First-principles data

Compound & Space group & Case & Functional & Mean density of states in a window of roughly ±0.4 eV centred on EF [states/eV per atom] \\
\hline
BaSi2 & P6/mmm & Ca substituting for Ba, 1 in 12 & r²SCAN & 0.522 \\
Ba4Pd3 & I-43d & Ni substituting for Pd, 1 in 12 & HSE06 & 0.489 \\
Au3Cu2 & R-3m & cadmium on the gold site (Cd_Au) (next to 9 Au and 3 Cu), 1 out of 21 & r2SCAN+SOC & 0.302 \\
COZr4 & Pnc2 & - & r²SCAN & 0.681 \\